Simulation summary

Task: estimate the r²SCAN result for orthorhombic NiLaGe2 (Cmcm).
Answer: cell volume per atom 19.3 Å3/atom